{"formula": "TaCo5Al4", "sg": "P4/mmm", "xc": "r²SCAN", "calculated band gap [eV]": 0.0}
{"formula": "L10 FeNi", "sg": "P4/mmm", "case": "(110) surface, 10.5 Å film", "xc": "r²SCAN", "net spin moment [μB/atom]": 1.8}
{"formula": "SnGe7Se3Te5", "sg": "Pm", "case": "phosphorus-on-tellurium substitution (site 2 of 5), site fraction 1/10", "xc": "r²SCAN", "substitutional energy [eV]": 0.6}
{"formula": "Ca2PbBr6", "sg": "C2/m", "xc": "SevenNet-l3i5+D3(BJ) (machine-learned potential)", "average volume per atom [Å3/atom]": 33}